Computed values

We ran PBEsol on PtNi in Pmmn and found that its mass density is 16.30 g/cc, its average nearest-neighbor distance is 2.511 Å, its a is 2.671 Å, its cell parameter along the b axis is 3.688 Å, its unit cell dimension c is 5.250 Å and its average distance from the Pt site to its 12 nearest neighbors is 2.656 Å.
We ran LDA on ordered Sr₀.₅Ca₀.₅O in R-3m and found that its calculated minimum direct band gap is 3.446 eV.
When GaB2N3 in Imm2 is calculated with PBEsol, the largest N–ligand distance in the first coordination shell is 1.633 Å.
We ran PBEsol on Sc₂YN₃ in P-3m1 (-0.8% uniaxial strain parallel to [1-100]) and found that its calculated VBM–CBM gap is 0.00 eV.